First-principles data

Hg8Cd3MoTe12 [P1]
functional: r2SCAN+rVV10
computed band gap: 0.0 eV

RhSi2O(PO4)3 [P321]
functional: DD-r2SCANH with spin-orbit coupling
computed band gap: 7.0 eV

Gd8GaAl7O24 [P-1]
functional: hybrid DFT (HSE06)
computed band gap: 7.0 eV

C4H10N2S [P2_1/c]
functional: hybrid DFT (HSE06)
computed band gap: 5.0 eV